Within DFT-HSE06, ZnIn2O4 (zinc indate) (Pnma, No. 62) is found to have a theoretical least direct gap of 2.31 eV and a theoretical band gap with spin-orbit coupling of 2.29 eV.
HgAgF4 (I4/mcm, No. 140) was studied in DFT-HSE06, where its theoretical least direct gap equals 2.98 eV and its theoretical band gap with spin-orbit coupling equals 2.90 eV.
AgLuRaS3 (C2/m, No. 12) was studied in DFT-HSE06, where its theoretical least direct gap equals 2.06 eV, its theoretical band gap with spin-orbit coupling equals 2.00 eV and its theoretical least direct gap with spin-orbit coupling equals 2.05 eV.
Rb3Cm(PO4)2 (P-3m1, No. 164) was studied in DFT-HSE06, where its theoretical least direct gap equals 6.17 eV and its theoretical band gap with spin-orbit coupling equals 5.51 eV.
Within DFT-HSE06, ZnSbBO5 (C2/c, No. 15) is found to have a theoretical least direct gap of 4.40 eV, a theoretical band gap with spin-orbit coupling of 4.40 eV and a theoretical least direct gap with spin-orbit coupling of 4.40 eV.
NaBrF6 (C2/m, No. 12) was studied in r2SCAN+rVV10, where its theoretical least direct gap equals 4.04 eV.
Within DFT-HSE06, Mo2Ac5O12 (C2/m, No. 12) is found to have a theoretical least direct gap of 0.19 eV.
BiNa2AsTe4 (P2/m, No. 10) was studied in DFT-HSE06, where its theoretical least direct gap equals 1.52 eV, its theoretical band gap with spin-orbit coupling equals 0.89 eV and its theoretical least direct gap with spin-orbit coupling equals 1.05 eV.
Within DFT-HSE06, UMnK2Te4 (P2/m, No. 10) is found to have a theoretical least direct gap of 1.38 eV.
SnMnBa2Se5 (Cmc21, No. 36) was studied in DFT-HSE06, where its theoretical least direct gap equals 0.19 eV.
NbRhFeO6 (P42nm, No. 102) was studied in DFT-HSE06, where its theoretical least direct gap equals 1.55 eV.
Within r2SCAN+rVV10, Sr4P2O (Cmce, No. 64) is found to have a theoretical least direct gap of 1.66 eV.
Within DFT-HSE06, LiBaYTe3 (Cmcm) is found to have a theoretical least direct gap of 1.78 eV, a theoretical band gap with spin-orbit coupling of 1.28 eV and a theoretical least direct gap with spin-orbit coupling of 1.63 eV.
Cs2Te2 (Pbam) was studied in r2SCAN+rVV10, where its theoretical least direct gap equals 1.40 eV and its theoretical band gap with spin-orbit coupling equals 1.25 eV.
Within DFT-HSE06, IrMgSrO6 (P312, No. 149) is found to have a theoretical least direct gap of 0.83 eV.
Within DFT-HSE06, HfHg3S2Cl6 (P21/c, No. 14) is found to have a theoretical least direct gap of 4.07 eV, a theoretical band gap with spin-orbit coupling of 4.03 eV and a theoretical least direct gap with spin-orbit coupling of 4.05 eV.